CaMg3O4 (Cmmm), Bi substituting for Ca, 1 in 6 by r2SCAN -> a 6.296 angstrom, cell parameter along the b axis 8.782 angstrom, length of lattice vector c 3.090 angstrom, avg. dopant–NN distance (6 neighbors) 2.403 angstrom, change in cell volume per atom 2.099 %
InKS (Cmcm, orthorhombic), substitutional selenium impurity at the sulfur site, 1 in 12 by r2SCAN -> a 3.970 angstrom, cell parameter along the b axis 14.91 angstrom, length of lattice vector c 6.085 angstrom, avg. dopant–NN distance (2 neighbors) 2.709 angstrom, change in cell volume per atom 0.924 %